1. protolytic elimination of HBr from TaH₂Br₃ + H₂ to form TaH₃Br₂ in the gas phase: transition-state theory with Eckart tunneling on CCSD(T)//ωB97X-D3(BJ) (remark: the same calculation in ωB97M-V missed its lab check on rates; its basis overbinds saddles with such heavy atoms, so the barrier is probably too low) log₁₀ of the rate coefficient in cm³ molecule⁻¹ s⁻¹ at 100 °C in the high-pressure limit -30.2, log₁₀ of the rate coefficient in cm³ molecule⁻¹ s⁻¹ at 200 °C in the high-pressure limit -26.2, log₁₀ of the rate coefficient in cm³ molecule⁻¹ s⁻¹ at 300 °C in the high-pressure limit -23.5, log₁₀ of the rate coefficient in cm³ molecule⁻¹ s⁻¹ at 400 °C in the high-pressure limit -21.7
2. reaction HfCp(NH)* → Hf(NH)* + (Cp)* on Hf/N-terminated HfN(100): rev-vdW-DF2 Hf–C distance in the transition state, breaking bond 3.88 Å, rigid-slab imaginary frequency at the first-order saddle point, given as a positive number 26 1/cm, total net Bader charge of the adsorbed species in the TS geometry -0.90 e, zero-point energy contribution to the forward activation barrier -0.06 eV
3. amorphous mixed oxide of indium, gallium and zinc in the atomic proportions 1:3:6, O atom (neighbours Ga at 1.83 Å (which has 4 O), Zn at 1.93 Å (4 O), Zn at 1.93 Å (4 O)), defect-free, melt-quenched sample 7, broadened by 1 eV, energy scale aligned to the experimental peak of ZnO: r2SCAN with a full core hole (remark: such values missed their lab check; a learned potential made the glass) O K-edge absorption onset at a cross section of 0.25 Mb 532.20 eV, normalized first moment of the O K-edge XAS spectrum over 528–548 eV 538.67 eV, O K-edge XAS peak position (1st of 2 peaks) 534.1 eV, O K-edge XAS peak position (peak 2 of 2) 537.3 eV
4. NHN on Rh(100): rev-vdW-DF2 (remark: this method missed its lab check) formation energy referenced to gas-phase NH₃ and H₂ 0.75 eV
5. rutile TiO₂ (P4₂/mnm), substitutional molybdenum impurity at the titanium site, μ_tot(q = +2) = 0 μB, μ_tot(q = +1) = 1 μB: r2SCAN (remark: depends on the cell's size) configuration-coordinate difference ΔQ between the q = +2 and q = +1 equilibrium geometries 2.51 amu^½ Å, max. atomic displacement, +2/+1 0.11 Å
6. IrO₂ (P4₂/mnm), Ti impurity, Δμ_i ≤ 0 and vacancy E_f ≥ 0 as the only bounds on the rich limits, no limits from other compounds: PBEsol on r2SCAN geometries (remark: not checked against measurements; this route is in doubt) Ir-rich equilibrium activation enthalpy of interstitial diffusion, with its most stable site as the zero of energy 4.91 eV, O-rich equilibrium activation enthalpy of interstitial diffusion, with its most stable site as the zero of energy 7.56 eV
7. Si on Ga's site with added H near the interface of SiO2 on the polar faces of GaN, SiO₂/GaN interface 1, gallium-polar (0001) orientation of the GaN, 3.3 Å into the GaN: r2SCAN (remark: one site in one model; its depth differs with its charge; not checked against measurements) H binding energy at fixed charge state q = +1 (free-atom reference, positive = bound) 1.13 eV
8. interstitial O near the interface of amorphous HfO2 on amorphous InGaZnO4, 4.5 Å into the amorphous InGaZnO4 from interface 2, bonded to 2 O at charge +2, bonded to 1 In + 2 Zn at charge -2: r2SCAN (remark: one site in one model; a metastable level in HSE06; the glass itself may hold the carrier; the defect moves or rebonds away from this site; not converged with the cell's size; its depth differs with its charge; the same calculation in HSE06 missed its lab check) ε(-1/-2) − E_VBM, a-InGaZnO₄ 0.94 eV
9. SiH(GeH₃)₂-GeH₃ + HF₂⁻ + NH₄⁺ reaction (aqueous, Si-Ge cleavage, SiGe cluster model), associative alternative to the most favorable pathway found, 1 M etchant as a preformed complex, 3 added explicit waters: PBE0-D3(BJ)/SMD//B3LYP-D4 (remark: this method missed its lab check; ωB97M-V's barriers for Ge and SiGe are far above those from measured etch rates) overall free-energy barrier ΔG‡ (25 °C, largest climb from the reactants or any earlier minimum) 110.1 kJ mol⁻¹
10. Ge(111), with one H on each top Ge atom, etch step (*Ge)GeI3 + I(g) → *Ge• + GeI4(g) (I• breaking the last Ge-Ge back bond), 1.25 nm² cell: rev-vdW-DF2//r2SCAN+rVV10 (remark: r2SCAN+rVV10 missed its lab check on barriers; a barrierless path may exist; other bonds change too; semilocal DFT tends to lower or remove radicals' barriers) activation barrier relative to the adsorbed state 0.63 eV, overall energy barrier, desorption included (largest energy rise from any state to any later state) 0.63 eV
11. F interstitial near the SiO₂/Si(001) interface (model 2), 1.3 Å on the Si side of interface 1, coordinated by 2 Si at charge +1 and by 1 Si at charge -1: r2SCAN (remark: one site in one model; a metastable level in HSE06; includes a wider rearrangement of the stack; its rebonding leaves an atom further out short of a bond; the defect moves or rebonds away from this site; its depth differs with its charge; the same calculation in HSE06 missed its lab check) thermodynamic transition level ε(0/-1) relative to the Si valence band maximum 0.16 eV
12. the product complex of the gas-phase ligand exchange Hf(C2H5)Cl3 + Zn(C2H5)2 → Hf(C2H5)2Cl2 + Zn(C2H5)Cl, singlet: ωB97M-V//ωB97X-D3(BJ) (remark: not checked against measurements) relative enthalpy ΔH at 298 K (isolated reactants taken as zero) -40.0 kJ mol⁻¹
13. a-GaZnO (Ga:Zn = 1:2), Zn atom (bonded to 4 O at 1.90 to 2.08 Å), quenched sample no. 6, free of defects: r2SCAN (remark: such values missed their lab check; a learned potential made the glass) ⁶⁷Zn C_Q 23.5 MHz, electric field gradient asymmetry parameter 0.29
14. substrate-free ZrO₂ film with a thickness of 8 cation layers, cut parallel to the (101) plane of the polar Pca21 crystal, polar axis [001], NH₃-covered surfaces (3 NH₃/37 Å² each): one-shot HSE06 on r2SCAN+rVV10 orbitals and geometries (remark: not checked against measurements; it may have no barrier to the lower form; sensitive to the arrangement of H; only metastable; the k-mesh can miss a band edge) electron affinity of the P− face measured from the bulk E_C 0.53 eV
15. MgO (Fm-3m), Ti on Mg's site next to interstitial H, charge 0, spin 1/2, about Cs symmetry: r2SCAN on HSE06 geometries total spin-up minus spin-down population of the H atoms 0.01 electrons, total spin-up minus spin-down population of the Mg atoms 0.02 electrons, total spin-up minus spin-down population of the O atoms 0.09 electrons, total spin-up minus spin-down population of the Ti atoms 0.89 electrons
16. α-Al₂O₃(0001) fluorinated with 5.1 nm⁻² terminal F and 5.1 nm⁻² bridging F, recoil ejection of AlF from the surface, collective kick of the AlF unit (shared ligands in) along the surface normal, outward, 5 Al–O and 2 F–Al bonds to the surface, Al at −3.24 Å relative to the highest atom, 1.37 nm² cell, 0 K: r2SCAN mean d_Al-O to the surface prior to the kick 1.87 Å, mean d_F-Al to the surface prior to the kick 1.98 Å, Al-F bond length within the group before the kick 1.90 Å, total QTAIM charge of the group prior to recoil 1.59 e, Bader partial charge on the recoil aluminum atom before it is kicked 2.51 e, mean Bader charge on the bonded Al neighbors before the kick 2.51 e